[hybrid DFT (HSE06)] Sc₄Ag₂CuAl (R3̄m): electronic density of states near the Fermi level (within about 0.2 eV) = 0.596 states/eV per atom, Voigt-Reuss-Hill Poisson ratio ν_VRH = 0.290, longitudinal sound velocity v_l (polycrystalline) = 5.192 km s⁻¹, isotropic aggregate V_S = 2.825 km s⁻¹, elastic-constant Debye temperature T_D = 348.9 K